{"formula": "HgIn2PbCl4", "sg": "C2/m", "xc": "r²SCAN", "reciprocal of the direction-averaged inverse hole effective mass [m_0]": 0.658}
{"formula": "ordered PtSn0.5Ge0.5Se", "sg": "P21", "xc": "r²SCAN", "reciprocal of the direction-averaged inverse hole effective mass [m_0]": 0.305, "ΔE_mix vs. Pca21 PtSnSe and Pca21 PtGeSe [meV per atom]": 21.46}
{"formula": "ordered Ga0.25Al0.75As0.75Sb0.25", "sg": "P3m1", "xc": "MS-PBEl", "reciprocal of the direction-averaged inverse hole effective mass [m_0]": 0.254}
{"formula": "ScTaCo2Bi2", "sg": "Pmn21", "xc": "SG4", "remark": "doubtful", "reciprocal of the direction-averaged inverse hole effective mass [m_0]": 0.694}
{"formula": "ordered Mg0.75Zn0.25Se0.125S0.625Te0.25", "sg": "Fmm2", "xc": "GGA-PBEsol", "reciprocal of the direction-averaged inverse hole effective mass [m_0]": 0.600, "ΔE_mix vs. Pmm2 Mg3ZnSe3Te and Pmm2 Mg3ZnS3Te [meV per atom]": 4.871}
{"formula": "CsBeCl3", "sg": "C2/m", "xc": "PBEsol+D3(BJ)", "remark": "doubtful", "reciprocal of the direction-averaged inverse hole effective mass [m_0]": 4.441}
{"formula": "Ag2SiSTe2", "sg": "Cmc21", "xc": "r²SCAN", "reciprocal of the direction-averaged inverse hole effective mass [m_0]": 0.686, "50th-percentile optical transition energy [eV]": 3.994}
{"formula": "Ga2TeS", "sg": "C2/m", "case": "sheet, 2 layers", "xc": "LDA (VWN)", "reciprocal of the direction-averaged inverse hole effective mass [m_0]": 2.235}